First-principles data

HSE06+D3 gives Sr2TeI2 in P-3m1 (+2% (0001) biaxial strain) a computed band gap E_g of 3.64 eV.
RPA@r2SCAN gives GaSi5 in P-6m2 an E_form of 0.61 eV atom⁻¹.
optB88-vdW predicts that InLi2 in I4/mmm has a density of states within about 0.2 eV of the Fermi energy of 0.278 states/eV per atom and a Fermi velocity averaged over the Fermi surface of 9.582 10⁵ m/s.
PET-OMAD-S (machine-learned potential) predicts that GaPt2Al4Si in P-6m2 has a lowest ω_opt(Γ) (< 0 if imaginary) of -93.81 cm-1.